Simulation summary

* Dy2MoO6 (space group C2/c), (241) face: DFT (r2SCAN) surface energy γ 1.02 J/m²
* SnIr2O6 (space group P-31m): r²SCAN+rVV10 atomic volume 11.1 Å3/atom
* Hg4CdTeS4 (space group I-4m2): r²SCAN+rVV10 calculated bandgap energy 0.00 eV
* Cu8GaAl7O16 (space group R-3m), (11-20) face: DFT (r2SCAN) surface energy γ 1.41 J/m²
* Ir2MnGa (space group Fm-3m): DFT (r2SCAN) magnetic moment per atom 0.00 μ_B/atom
* TcCd8Zn7Si16P32 (space group C2): DFT (r2SCAN) atomic volume 20.0 Å3/atom
* InGa2AlO6 (space group P21/m): DFT (r2SCAN) (remark: without LO-TO splitting) maximum zone-center phonon frequency (no LO-TO splitting) 776 cm^-1
* LiTaO2 (space group P63/mmc): DFT (r2SCAN) magnetic moment per atom 0.00 μ_B/atom
* V2O5 (space group C2/m), Cr on V's site: the study of a defect (r²SCAN+rVV10, along one configuration coordinate) FWHM of the defect emission band at 300 K 0.56 eV, defect electron-phonon coupling strength (Huang-Rhys S) 8.2
* YFe2Ge2 (space group I4/mmm): DFT (r2SCAN) formation energy per atom -0.48 eV per atom
* Ca4ZrN4 (space group P-1): DFT (r2SCAN) formation energy per atom -1.33 eV per atom
* Hg4In5Se (space group R-3m): r²SCAN+rVV10 crystal density 9.52 g/cm^3, decomposition energy ΔE_d (compound minus competing phases) 13 meV/atom, atomisation energy per atom 2.03 eV per atom, electronic DOS g(E_F) 0.36 per eV per atom